* C7H7NS4W (P-1): r2SCAN+rVV10 nearest neighbours (H–C) 1.08 Å, nearest neighbours (N–C) 1.35 Å, nearest neighbours (C–S) 1.81 Å, nearest neighbours (W–S) 2.14 Å
* BaPt2Ga (P63/mmc): r²SCAN nearest neighbours (Pt–Ga) 2.60 Å, nearest neighbours (Ba–Pt) 3.29 Å
* TiNb6Ga (Amm2): r²SCAN nearest neighbours (Ti–Nb) 2.80 Å, nearest neighbours (Nb–Nb) 2.81 Å, nearest neighbours (Ti–Ga) 2.84 Å
* K2TiBr2Cl4 (I4/mmm): r2SCAN+rVV10 nearest neighbours (Ti–Cl) 2.33 Å, nearest neighbours (Ti–Br) 2.53 Å, nearest neighbours (K–Br) 3.46 Å